DFT results

α-quartz SiO2 (P3221), (0001) surface, 9.1 Å film by HSE06@PBE -> calculated band gap 5.6 eV [measured: bulk SiO2 (quartz, P3121): band gap = 9.0 eV (approximate)]